[r2SCAN+rVV10] hydroxylated (101) face of α-cristobalite SiO2 with 4.9 OH nm⁻² present as single silanols, band of the O-H stretch of OH bonded to Al (2 modes per cell) at the reacting site before the step Al-O-H* + Hf(NMe2)4 → Al-O-Hf(NMe2)3* + HNMe2 (earlier: AlMe3 monomer binds at O-H and loses Me as CH4, then H2O replaces the grafted group's Me with OH, releasing CH4 (twice)), in-plane cell area of 1.6 nm² (remark: not checked against measurements): IR band intensity per simulation cell (electric field along the surface normal) = 50 km/mol